| Formula | Symmetry | Functional | Remark | Result |
|---|---|---|---|---|
| HfWO5 | I4mm | CHGNet 0.3.0 (machine-learned potential) | without LO-TO splitting | top optical phonon 1001 cm-1 |
| CuKS₄Y₂ | No. 63 | PBE | doubtful: the differences between the cells may be largely numerical noise or rounding | hole mass (harmonic mean over directions) 0.638 m_e |